{"formula": "Mg2Cd2SeS3", "sg": "P1", "xc": "rev-vdW-DF2", "remark": "doubtful: it includes the strain energy of another functional's geometry", "enthalpy of mixing ΔH_mix from the P1 end members MgCdS2 and MgCdSe2 [meV per atom]": 3.039}